Simulation summary

Crystal & Space group & Functional & Elastic constant (C46) [GPa] \\
\hline
Zr$_2$Ti$_3$Nb$_2$ & C2/m & DFT-r2SCAN & 10.1 \\